With r2SCAN+rVV10 shifted to the HSE06 gap, we obtain for OsOF4 in P21/c a refractive index at long wavelengths of 1.86, an electronic permittivity of 3.46, a refractive index at 589 nm of 1.93, a birefringence at long wavelengths of 0.348, a birefringence at 589 nm of 0.355 and an onset of direct absorption at 1 per μm of 2.59 eV. With r2SCAN shifted to the HSE06 gap, we obtain for the strontium palladium oxide Sr$_{15}$Pd$_5$O$_{24}$ in R32 a refractive index at long wavelengths of 2.13, an electronic permittivity of 4.56, a refractive index at 589 nm of 2.23, a birefringence at long wavelengths of 0.076, a birefringence at 589 nm of 0.100 and a Abbe number of 14. Calculations on the rubidium titanium fluoride Rb$_3$TiF$_8$ in Cmcm with r2SCAN shifted to the HSE06 gap yield a refractive index at long wavelengths of 1.46, an electronic permittivity of 2.14, a refractive index at 589 nm of 1.48, a birefringence at long wavelengths of 0.095, a birefringence at 589 nm of 0.109 and a Abbe number of 47. Calculations on BaZnFe6O11 in R-3m with r2SCAN+U shifted to the HSE06 gap yield a refractive index at long wavelengths of 2.19, an electronic permittivity of 4.80, a refractive index at 589 nm of 2.30, a birefringence at long wavelengths of 0.034, a birefringence at 589 nm of 0.040 and a Abbe number of 14.